Computed values

1. polar orthorhombic (Pca21) HfO2 with Gd on 6.25% of the cation sites and compensating vacancies on 1.56% of the O sites, (111) film at -3% biaxial strain, one quasi-random Hf30Gd2O63 cell, single domain, axis 1 the long one and 3 along the polarization as counted from fluorite: DFT (r2SCAN) (remark: not checked against measurements) piezoelectric constant d33,f of a clamped film (along its normal) -5.07 pm/V
2. the gas-phase dissociation ReI3⁻ → ReI2 + I⁻: ωB97M-V//ωB97X-D3(BJ) (remark: not checked against measurements) dissociation energy at 0 K 2.14 eV